With HSE06, we obtain for NaMg6GaS8 (Fm-3m) a calculated VBM–CBM gap of 2.6 eV.